[LDA] ordered Sn0.5Ge0.5 [I-4m2, no. 119]: density of states within about 0.2 eV of the Fermi level = 0.412 states/eV per atom, mean Fermi velocity = 12.97 10⁵ m/s
[PBE+D3] K4Cd2CS2 [P4/mmm], at 1.5 GPa: density of states within about 0.2 eV of the Fermi level = 0.474 states/eV per atom